Calculated properties

[r²SCAN] Ta2VRh5 (Pbam, No. 55): average Ta Bader charge = 1.45 e, average V Bader charge = 1.10 e, average Rh Bader charge = -0.80 e